Calculated properties

According to r2SCAN meta-GGA, a neutral zirconium vacancy (V_Zr) in Zr6Co5Bi6 (#25) has a ΔM_tot per vacancy of 0.00 μ_B.